NiPd5 (Cmmm) was studied in r2SCAN, where its formation energy equals 0.0 eV per atom.
Cu7Au5 (C2/m) was studied in r2SCAN-L, where its formation energy equals 0.0 eV per atom.